DFT results

Al3InSb3N [R3m]; DFT-PBEsol; density of states within about 0.4 eV of the Fermi level 0.306 states/eV per atom; energy of mixing from In4Sb3N and Al4Sb3N in the P-43m structure -8.551 meV/atom
VTi3Si4 [Pmmm], neutral Si-on-V antisite, 32-atom cell; DFT-PBEsol; density of states within about 0.4 eV of the Fermi level 0.618 states/eV per atom